| crystal | space group | functional | computed minimum direct band gap [eV] |
|---|---|---|---|
| BF4Li | I-4, No. 82 | HSE06 hybrid DFT | 10.53 |